Simulation summary

We ran PBE on TaNb3C4 (space group Cmmm) (+2% biaxial strain in the (001) plane) and found that its length of lattice vector a is 6.463 Å, its b-axis length is 9.146 Å, its cell parameter along the c axis is 3.133 Å, its ρ is 9.104 g cm⁻³, its average nearest-neighbor distance ⟨d<sub>NN</sub>⟩ is 2.248 Å and its shortest center-to-vertex distance in the C coordination polyhedron is 2.239 Å. We ran PBE on TeMoO6 (space group P4/mmm) and found that its average volume per atom is 13.9 Å3/atom. We ran MACE-MPA-0+D3(BJ) (machine-learned potential) on ordered InGa<sub>0.5</sub>Al<sub>0.5</sub>O<sub>3</sub> (space group Cm, monoclinic) and found that its formation energy per atom is -2.10 eV atom⁻¹. We ran vdW-DF-cx on ordered Hf<sub>0.5</sub>Zr<sub>0.5</sub>SeTe (space group P2/m, monoclinic) (uniaxial strain ε = +2.4% along [001]) and found that its density of states within about 0.2 eV of the Fermi energy is 0.151 states/eV per atom.